Simulation summary

* amorphous In-Ga-O with In:Ga = 1:1, O atom (bonded to 1 In and 2 Ga at 1.83 to 2.07 Å), undefected host, quenched structure no. 7: r²SCAN (remark: such values missed their lab check; a learned potential made the glass) C_Q(¹⁷O) 5.57 MHz, electric field gradient asymmetry parameter 0.36
* amorphous mixed oxide of indium, gallium and zinc in the atomic proportions 1:3:2, O atom (bonded to 1 Ga and 3 Zn; 2.83 Å from the defect) at an O vacancy holding one H (charge -1; as H on metal; the missing O was bonded to 2 Ga and 2 Zn; nearest metals Ga at 1.8 Å, Zn at 2.2 Å, Ga at 2.4 Å, Zn at 3.3 Å and Ga at 3.6 Å): LAK on r2SCAN geometries (remark: such values missed their lab check; a learned potential made the glass; metals trap two of the electrons, and in HSE06 such forms are almost never as stable as charge +1) C_Q(¹⁷O) 2.38 MHz